Formula, System, Theory, Remark, Result
Bi_Ga point defect in suspended monolayer GaS, -, dielectric-dependent range-separated hybrid r2SCAN, such values missed their lab check, (2+/+) CTL above the VBM 0.68 eV; (2+/+) CTL below the CBM 3.62 eV; (+2/+1) charge transition level relative to the vacuum level -6.66 eV; (+/0) CTL above the VBM 1.19 eV; donor ionization energy (+/0) 3.10 eV; (+1/0) charge transition level relative to the vacuum level -6.15 eV
Ge dangling bond (backed by three O) with P in place of the Ge near the interface of nitrided GeO2 on Ge(001), at a depth of 5.1 Å in amorphous GeO2 from interface 1, r2SCAN, one site in one model; one charge is only metastable; the same calculation in HSE06 missed its lab check, thermodynamic transition level ε(+1/0) relative to the Ge valence band maximum -0.90 eV